{"formula": "In4N2AsSb", "sg": "P-4m2", "xc": "PET-OMat-S (machine-learned potential)", "V/N [A^3/atom]": 23.5}
{"formula": "TiNb2AlC2", "sg": "P6_3/mmc", "xc": "MS1", "formation energy per atom [eV/atom]": -0.69}
{"formula": "RbTaF6", "sg": "Cmme", "case": "pressure: 2.5 GPa", "xc": "optB88-vdW", "remark": "doubtful", "reciprocal of the direction-averaged inverse hole effective mass [m₀]": 3.899}
{"formula": "RbFeF6", "sg": "R-3m", "case": "same cell size and shape as RbRuF6", "xc": "r2SCAN", "remark": "doubtful: two programs disagree under PBEsol", "ν_VRH": 0.287, "polycrystalline longitudinal elastic wave velocity vl [km s⁻¹]": 2.514, "vt (polycrystal) [km s⁻¹]": 1.374, "θD from the mean sound velocity [K]": 181.0}